Relaxed structures from a DFT study of N on Se's site at the Se core of the 30° Shockley partial in ZnSe (F-43m)

They can include metastable forms and reference structures, such as a clean host or a free molecule. Learned potentials proposed many of the starting structures, and made any amorphous part.

The defect in the dipole's cell (NSe287Zn288, net moment 1 μB), relaxed in r2SCAN:
576
Lattice="21.4935 -19.6491 0.9503 20.2659 19.6491 -1.1305 0 0 16.0278" pbc="T T T"
Se 11.006 9.371 -0.537
Zn 27.231 10.277 -0.519
Se 27.228 12.704 -0.478
Se 15.689 6.116 -0.379
Zn 24.952 6.983 -0.411
Se 17.996 9.394 -0.376
Se 24.935 9.42 -0.427
Zn 13.329 10.178 -0.438
Zn 20.311 10.235 -0.373
Se 13.36 12.656 -0.434
Zn 15.693 13.462 -0.36
Zn 22.658 13.576 -0.379
Zn 22.717 3.688 -0.269
Se 22.661 6.134 -0.349
Zn 18.002 6.936 -0.345
Se 20.341 12.687 -0.349
Se 22.746 16.016 -0.306
Zn 18.096 16.757 -0.264
Se 25.244 -0.425 -0.072
Zn 13.677 0.4 -0.06
Zn 20.592 0.406 -0.093
Zn 27.49 0.465 -0.096
Se 16.152 -3.691 0.134
Zn 18.442 -2.867 0.075
Zn 25.426 -2.884 0.119
Se 27.868 -6.952 0.248
Se 30.208 -3.627 0.231
Se 13.915 -6.967 0.326
Zn 30.189 -6.134 0.324
Zn 11.525 -2.884 0.281
Zn 9.28 -6.15 0.535
Se 9.26 -3.736 0.601
Zn 32.563 -2.916 0.575
Se 37.244 -3.722 0.664
Zn 4.742 -2.374 0.795
Se 39.718 -0.432 0.811
N 4.79 -0.416 0.875
Se 32.779 -0.417 0.86
Zn 37.443 0.412 0.86
Zn 2.975 0.274 0.962
Zn 9.375 0.302 1.02
Se 37.598 2.861 1.06
Zn 5.14 3.696 1.23
Zn 33.089 3.793 1.203
Se 33.069 6.209 1.271
Zn 30.749 0.669 1.403
Se 9.808 2.761 1.37
Zn 7.521 6.895 1.405
Se 30.757 3.035 1.453
Se 12.161 6.047 1.534
Zn 28.408 7.04 1.46
Se 28.403 9.463 1.47
Zn 26.059 13.58 1.513
Zn 12.156 3.543 1.585
Se 26.129 6.163 1.588
Zn 14.475 6.886 1.611
Se 14.495 9.362 1.572
Se 21.467 9.401 1.627
Zn 16.815 10.187 1.623
Zn 23.771 10.247 1.581
Se 16.847 12.65 1.642
Se 23.77 12.686 1.61
Se 16.947 2.85 1.721
Se 23.895 2.858 1.743
Zn 19.244 3.671 1.744
Zn 26.157 3.728 1.662
Se 19.184 6.123 1.664
Zn 21.486 6.954 1.653
Zn 19.173 13.485 1.655
Se 19.231 15.937 1.73
Zn 21.564 16.796 1.687
Se 21.776 -0.421 1.926
Se 28.711 -0.407 1.933
Zn 17.127 0.4 1.906
Zn 24.057 0.413 1.912
Se 14.852 -0.426 1.95
Se 24.317 -16.844 2.115
Zn 19.666 -15.957 2.137
Se 19.624 -3.685 2.088
Se 26.64 -3.676 2.144
Zn 14.965 -2.87 2.127
Zn 21.924 -2.874 2.079
Se 19.712 -13.502 2.21
Se 26.668 -13.491 2.236
Zn 22.043 -12.691 2.194
Se 22.048 -10.228 2.212
Zn 17.418 -9.394 2.247
Zn 24.369 -9.418 2.228
Se 17.383 -6.949 2.223
Se 24.357 -6.949 2.19
Zn 26.677 -6.155 2.235
Zn 19.69 -6.137 2.176
Zn 28.964 -2.897 2.191
Zn 15.129 -12.645 2.293
Se 29.024 -10.261 2.318
Se 15.105 -10.212 2.327
Se 31.358 -6.953 2.348
Zn 12.743 -6.139 2.332
Se 12.694 -3.716 2.279
Zn 31.34 -9.445 2.401
Zn 10.455 -9.386 2.479
Se 10.44 -6.963 2.523
Zn 33.695 -6.182 2.514
Zn 5.781 0.149 2.474
Se 33.743 -3.698 2.581
Zn 8.104 -2.842 2.613
Se 5.781 -3.64 2.688
Zn 36.103 -2.904 2.67
Se 8.087 -0.464 2.848
Se 36.253 -0.436 2.849
Zn 40.942 0.406 2.798
Se 1.467 -0.406 2.895
Zn 34.009 0.461 2.885
Zn 36.492 3.712 3.075
Se 6.243 2.737 3.183
Se 34.16 2.889 3.185
Zn 31.912 7.026 3.292
Zn 8.592 3.47 3.37
Se 8.666 6.014 3.407
Se 29.589 6.238 3.449
Zn 29.555 3.83 3.472
Zn 10.974 6.868 3.514
Se 11.004 9.363 3.466
Zn 27.229 10.288 3.48
Se 27.214 12.718 3.504
Se 13.419 2.802 3.625
Se 15.683 6.103 3.624
Zn 24.954 6.984 3.595
Se 17.986 9.382 3.63
Se 24.935 9.421 3.577
Zn 13.326 10.176 3.566
Zn 20.3 10.212 3.633
Se 13.36 12.655 3.572
Zn 15.693 13.463 3.644
Zn 22.63 13.509 3.624
Se 27.334 2.891 3.67
Zn 15.717 3.639 3.698
Zn 22.719 3.689 3.739
Se 22.663 6.134 3.658
Zn 17.994 6.924 3.659
Se 20.314 12.662 3.657
Se 22.667 15.948 3.696
Zn 18.096 16.764 3.736
Se 11.377 -0.51 3.843
Se 20.434 2.853 3.76
Se 18.311 -0.419 3.924
Se 25.244 -0.425 3.935
Zn 13.6 0.332 3.942
Zn 20.596 0.406 3.916
Zn 27.489 0.465 3.91
Se 20.799 -16.786 4.127
Zn 23.154 -15.996 4.093
Se 16.147 -3.687 4.139
Se 23.117 -3.686 4.097
Zn 18.439 -2.868 4.082
Zn 25.427 -2.885 4.127
Se 23.186 -13.52 4.188
Zn 18.576 -12.672 4.22
Zn 25.509 -12.69 4.231
Se 18.571 -10.221 4.246
Se 25.531 -10.218 4.24
Zn 20.89 -9.41 4.215
Se 20.863 -6.953 4.183
Zn 16.21 -6.129 4.227
Zn 23.176 -6.147 4.186
Se 30.209 -3.625 4.238
Se 16.252 -13.494 4.285
Zn 13.942 -9.393 4.338
Zn 27.861 -9.427 4.302
Se 13.912 -6.962 4.328
Se 27.867 -6.943 4.254
Zn 30.19 -6.131 4.331
Zn 11.54 -2.846 4.313
Se 11.625 -10.2 4.465
Zn 9.268 -6.131 4.54
Se 9.252 -3.717 4.597
Zn 32.563 -2.915 4.582
Se 37.245 -3.72 4.67
Zn 4.723 -2.835 4.753
Se 4.832 -0.395 4.802
Se 39.737 -0.424 4.8
Se 32.777 -0.416 4.866
Zn 37.454 0.409 4.86
Zn 2.558 0.393 4.952
Se 37.6 2.86 5.065
Zn 5.124 3.647 5.142
Zn 33.089 3.795 5.21
Se 33.068 6.211 5.278
Zn 30.748 0.671 5.41
Se 9.888 2.776 5.433
Zn 7.506 6.903 5.367
Se 30.756 3.037 5.46
Se 12.182 6.093 5.538
Zn 28.407 7.041 5.464
Se 28.398 9.465 5.471
Zn 26.084 13.526 5.538
Zn 12.192 3.616 5.578
Se 26.129 6.162 5.595
Zn 14.497 6.906 5.614
Se 14.5 9.376 5.579
Se 21.466 9.396 5.635
Zn 16.82 10.191 5.63
Zn 23.772 10.237 5.589
Se 16.844 12.654 5.649
Se 23.776 12.677 5.618
Se 16.942 2.849 5.724
Zn 19.24 3.668 5.749
Zn 26.158 3.728 5.669
Se 19.181 6.121 5.671
Zn 21.484 6.949 5.66
Zn 19.168 13.481 5.664
Se 19.217 15.935 5.738
Zn 21.548 16.776 5.71
Zn 10.275 0.311 5.772
Se 23.896 2.857 5.751
Se 21.777 -0.422 5.936
Se 28.711 -0.406 5.94
Zn 17.125 0.4 5.911
Zn 24.057 0.413 5.92
Se 14.852 -0.429 5.952
Se 24.256 -16.789 6.123
Zn 19.667 -15.957 6.135
Se 19.623 -3.685 6.095
Zn 14.972 -2.869 6.143
Zn 21.924 -2.874 6.087
Se 19.712 -13.502 6.215
Se 26.66 -13.522 6.226
Zn 22.043 -12.693 6.191
Se 22.049 -10.228 6.217
Zn 24.369 -9.416 6.24
Se 17.381 -6.949 6.229
Se 24.357 -6.949 6.2
Zn 26.678 -6.155 6.246
Zn 19.689 -6.137 6.183
Se 26.641 -3.676 6.153
Zn 28.964 -2.896 6.198
Zn 15.128 -12.643 6.299
Se 29.019 -10.258 6.313
Se 15.103 -10.209 6.333
Zn 17.417 -9.394 6.253
Zn 12.743 -6.152 6.342
Se 12.702 -3.729 6.288
Zn 31.34 -9.45 6.404
Se 31.358 -6.956 6.354
Zn 10.453 -9.391 6.482
Se 10.436 -6.968 6.518
Zn 33.694 -6.183 6.52
Se 33.743 -3.699 6.588
Zn 8.144 -2.866 6.636
Se 5.83 -3.69 6.747
Zn 36.102 -2.903 6.676
Zn 5.96 0.449 6.832
Zn 40.884 0.411 6.832
Se 8.202 -0.439 6.853
Se 36.257 -0.435 6.851
Zn 34.011 0.46 6.889
Se 1.406 -0.418 6.969
Zn 36.492 3.712 7.079
Se 6.271 2.882 7.19
Se 34.161 2.888 7.19
Zn 31.91 7.028 7.3
Zn 8.654 3.63 7.358
Se 8.664 6.108 7.398
Zn 29.555 3.834 7.48
Se 29.586 6.243 7.457
Zn 10.995 6.89 7.526
Se 11.008 9.379 7.476
Zn 27.233 10.266 7.494
Se 27.228 12.694 7.533
Se 13.437 2.837 7.629
Se 15.688 6.115 7.634
Zn 24.952 6.978 7.603
Se 17.988 9.386 7.637
Se 24.935 9.414 7.586
Zn 13.331 10.182 7.576
Zn 20.302 10.213 7.641
Se 13.359 12.659 7.58
Zn 22.635 13.503 7.633
Se 27.334 2.892 7.678
Zn 15.742 3.655 7.71
Zn 22.717 3.686 7.746
Se 22.661 6.131 7.665
Zn 18 6.929 7.668
Se 20.317 12.665 7.664
Zn 15.691 13.463 7.654
Se 22.674 15.949 7.705
Se 20.43 2.852 7.767
Zn 18.087 16.759 7.751
Se 11.452 -0.468 7.933
Se 18.308 -0.42 7.933
Se 25.245 -0.424 7.943
Zn 20.593 0.404 7.924
Zn 27.49 0.467 7.918
Zn 13.693 0.403 7.951
Se 20.783 -16.782 8.14
Zn 23.124 -15.96 8.12
Se 23.117 -3.686 8.105
Zn 18.441 -2.868 8.091
Zn 25.426 -2.884 8.134
Se 23.183 -13.498 8.201
Zn 18.576 -12.672 8.226
Zn 25.521 -12.707 8.232
Se 25.536 -10.232 8.246
Zn 20.89 -9.411 8.22
Se 20.863 -6.953 8.189
Zn 16.21 -6.133 8.235
Zn 23.175 -6.147 8.195
Se 16.15 -3.691 8.15
Se 30.209 -3.627 8.245
Se 16.252 -13.493 8.289
Se 18.571 -10.221 8.252
Zn 13.94 -9.395 8.347
Zn 27.865 -9.441 8.312
Se 13.91 -6.963 8.34
Se 27.868 -6.952 8.262
Zn 30.19 -6.134 8.338
Zn 11.537 -2.874 8.291
Se 11.621 -10.197 8.473
Zn 9.283 -6.161 8.546
Se 9.269 -3.742 8.609
Zn 32.564 -2.915 8.589
Se 37.239 -3.72 8.679
Zn 4.727 -2.84 8.775
Se 39.71 -0.429 8.828
Se 4.864 -0.391 8.907
Se 32.783 -0.417 8.874
Zn 37.433 0.411 8.875
Zn 9.393 0.329 8.985
Zn 2.577 0.419 8.984
Se 37.592 2.861 9.074
Zn 5.129 3.66 9.214
Zn 33.09 3.794 9.216
Se 33.069 6.21 9.283
Zn 30.751 0.669 9.415
Se 9.807 2.776 9.375
Zn 7.519 6.892 9.414
Se 30.758 3.036 9.465
Se 12.162 6.05 9.546
Zn 28.407 7.042 9.477
Se 28.399 9.465 9.492
Zn 12.165 3.548 9.59
Se 26.128 6.162 9.605
Zn 14.477 6.887 9.624
Se 14.493 9.363 9.587
Se 21.464 9.394 9.642
Zn 16.814 10.184 9.639
Zn 23.77 10.232 9.598
Se 23.772 12.67 9.628
Zn 26.08 13.513 9.559
Se 16.943 2.848 9.736
Zn 26.157 3.728 9.677
Se 19.182 6.12 9.679
Zn 21.485 6.947 9.668
Se 16.842 12.648 9.657
Zn 19.167 13.478 9.674
Se 19.219 15.933 9.745
Zn 21.551 16.773 9.727
Se 23.895 2.857 9.759
Zn 19.242 3.668 9.758
Se 21.776 -0.421 9.943
Se 28.713 -0.407 9.946
Zn 17.127 0.4 9.924
Zn 24.057 0.413 9.928
Se 14.85 -0.427 9.97
Se 24.262 -16.774 10.127
Se 19.624 -3.687 10.103
Zn 14.963 -2.873 10.145
Zn 21.924 -2.874 10.094
Zn 19.656 -15.952 10.15
Se 19.71 -13.499 10.224
Se 26.667 -13.517 10.247
Zn 22.038 -12.683 10.208
Se 22.047 -10.222 10.226
Zn 24.373 -9.424 10.245
Se 17.382 -6.95 10.237
Se 24.359 -6.954 10.205
Zn 19.69 -6.139 10.19
Se 26.641 -3.678 10.158
Zn 28.964 -2.897 10.205
Zn 15.129 -12.645 10.306
Se 29.021 -10.265 10.332
Se 15.104 -10.212 10.339
Zn 17.418 -9.395 10.261
Zn 26.678 -6.156 10.25
Zn 12.739 -6.137 10.348
Se 12.688 -3.712 10.299
Zn 31.339 -9.446 10.415
Se 31.357 -6.954 10.362
Zn 10.453 -9.387 10.495
Se 10.436 -6.963 10.541
Zn 33.694 -6.182 10.53
Se 33.743 -3.698 10.596
Zn 8.13 -2.89 10.634
Zn 36.101 -2.903 10.688
Se 5.818 -3.705 10.769
Zn 40.885 0.411 10.846
Se 8.232 -0.506 10.884
Se 36.257 -0.435 10.871
Zn 34.011 0.46 10.902
Se 1.407 -0.42 10.973
Zn 5.998 0.382 11.008
Zn 36.491 3.712 11.093
Se 6.268 2.838 11.235
Se 34.16 2.888 11.2
Zn 31.912 7.024 11.305
Zn 8.658 3.508 11.405
Se 8.673 6.032 11.424
Zn 29.556 3.829 11.485
Se 29.589 6.237 11.464
Zn 10.985 6.877 11.53
Se 11.006 9.369 11.481
Zn 27.228 10.282 11.511
Se 13.41 2.808 11.641
Se 15.681 6.102 11.639
Zn 24.952 6.982 11.613
Se 17.986 9.381 11.644
Se 24.933 9.42 11.598
Zn 13.329 10.178 11.582
Zn 20.301 10.211 11.648
Se 13.36 12.656 11.587
Se 27.214 12.71 11.564
Zn 22.633 13.506 11.644
Se 27.334 2.89 11.684
Zn 15.714 3.638 11.713
Se 22.661 6.133 11.674
Zn 17.993 6.923 11.674
Se 20.316 12.662 11.672
Zn 15.694 13.463 11.662
Se 22.672 15.946 11.717
Se 20.432 2.853 11.775
Zn 22.718 3.688 11.754
Zn 18.097 16.764 11.763
Se 11.365 -0.517 11.933
Se 18.309 -0.42 11.942
Se 25.245 -0.426 11.949
Zn 13.6 0.346 11.947
Zn 20.594 0.405 11.931
Zn 27.49 0.465 11.924
Se 20.783 -16.782 12.145
Zn 23.123 -15.96 12.139
Se 23.118 -3.687 12.111
Zn 18.44 -2.869 12.097
Zn 25.427 -2.886 12.14
Se 23.181 -13.499 12.21
Zn 18.576 -12.672 12.238
Zn 20.89 -9.412 12.233
Se 20.863 -6.954 12.198
Zn 16.21 -6.131 12.242
Zn 23.176 -6.148 12.199
Se 16.148 -3.688 12.155
Se 16.252 -13.494 12.298
Zn 25.52 -12.711 12.255
Se 18.571 -10.222 12.26
Se 25.535 -10.234 12.256
Zn 27.861 -9.432 12.319
Se 13.911 -6.962 12.342
Se 27.866 -6.947 12.269
Zn 30.189 -6.133 12.347
Se 30.208 -3.627 12.253
Zn 11.531 -2.871 12.339
Zn 13.942 -9.394 12.351
Se 11.625 -10.201 12.479
Zn 9.266 -6.145 12.566
Se 9.248 -3.731 12.639
Zn 32.563 -2.916 12.597
Se 37.246 -3.719 12.686
Zn 4.729 -2.842 12.814
Se 32.778 -0.418 12.881
Se 39.736 -0.426 12.853
Zn 37.454 0.409 12.89
Se 4.845 -0.407 13.021
Zn 2.564 0.394 13.004
Se 37.6 2.86 13.083
Zn 33.089 3.794 13.225
Zn 5.125 3.621 13.266
Se 33.068 6.21 13.292
Zn 30.748 0.67 13.423
Zn 7.507 6.897 13.399
Se 9.88 2.776 13.472
Se 30.757 3.035 13.473
Zn 28.409 7.037 13.481
Se 28.402 9.459 13.494
Zn 12.188 3.614 13.607
Se 12.18 6.092 13.555
Se 26.129 6.161 13.611
Zn 14.497 6.905 13.631
Se 14.502 9.376 13.594
Zn 16.822 10.193 13.646
Zn 23.773 10.252 13.608
Se 23.778 12.692 13.64
Zn 26.071 13.589 13.588
Se 16.938 2.849 13.738
Zn 26.158 3.727 13.683
Se 19.181 6.123 13.685
Zn 21.484 6.954 13.675
Se 21.468 9.403 13.65
Se 16.85 12.655 13.664
Zn 19.176 13.486 13.684
Zn 21.567 16.794 13.75
Se 23.896 2.857 13.765
Zn 19.238 3.67 13.763
Se 19.233 15.938 13.753
Se 21.777 -0.422 13.949
Zn 10.226 0.314 13.853
Zn 17.116 0.401 13.925
Zn 24.058 0.413 13.934
Se 14.836 -0.429 13.964
Se 28.71 -0.408 13.954
Se 24.256 -16.789 14.132
Se 19.624 -3.686 14.109
Zn 21.925 -2.875 14.1
Zn 19.667 -15.957 14.166
Se 19.712 -13.502 14.234
Zn 22.044 -12.695 14.228
Se 22.049 -10.23 14.236
Se 17.383 -6.95 14.242
Se 24.357 -6.951 14.212
Zn 19.69 -6.138 14.197
Se 26.641 -3.678 14.166
Zn 14.972 -2.87 14.157
Zn 28.963 -2.897 14.212
Se 26.665 -13.54 14.258
Zn 15.128 -12.644 14.313
Se 29.019 -10.263 14.331
Se 15.103 -10.211 14.346
Zn 17.418 -9.395 14.268
Zn 24.37 -9.42 14.251
Zn 26.677 -6.157 14.26
Se 12.704 -3.733 14.31
Zn 31.339 -9.452 14.422
Se 31.357 -6.958 14.369
Zn 12.745 -6.158 14.358
Zn 10.456 -9.395 14.499
Se 10.441 -6.973 14.541
Zn 33.694 -6.184 14.536
Se 33.743 -3.7 14.602
Zn 36.102 -2.905 14.693
Zn 8.113 -2.845 14.669
Se 5.799 -3.629 14.84
Se 8.114 -0.425 14.9
Se 36.252 -0.437 14.872
Zn 40.944 0.406 14.874
Zn 34.009 0.46 14.906
Se 1.468 -0.412 15.032
Zn 36.492 3.712 15.098
Se 34.16 2.888 15.206
Zn 5.757 0.267 15.345
Se 6.248 2.79 15.274
Zn 31.911 7.025 15.314
Zn 8.608 3.595 15.404
Se 8.656 6.085 15.42
Zn 29.556 3.83 15.494
Se 29.589 6.238 15.471
Zn 10.986 6.878 15.544
Se 13.434 2.835 15.648
Se 27.334 2.891 15.692
Zn 15.74 3.656 15.727
Se 20.43 2.853 15.78
Se 18.306 -0.419 15.942
Se 11.428 -0.472 15.965
Se 23.117 -3.686 16.118
Se 20.799 -16.784 16.158
Zn 23.156 -15.999 16.175
Se 23.19 -13.522 16.224
Zn 18.575 -12.672 16.244
Zn 20.889 -9.41 16.237
Se 20.862 -6.953 16.204
Zn 16.212 -6.134 16.248
Zn 23.175 -6.147 16.206
Se 16.251 -13.494 16.305
Zn 25.518 -12.702 16.251
Se 18.57 -10.221 16.267
Se 25.534 -10.228 16.259
Zn 27.864 -9.441 16.328
Zn 13.943 -9.398 16.361
Se 11.625 -10.201 16.488
